Simulation summary

Hf₃S₂Se₃Te in P1, #1 / r²SCANh (remark: doubtful: it includes the strain energy of another functional's geometry) / energy of mixing ΔE_mix (reference states: Hf₃Se₅Te and Hf₃S₅Te, both in space group R3) -0.306 meV atom⁻¹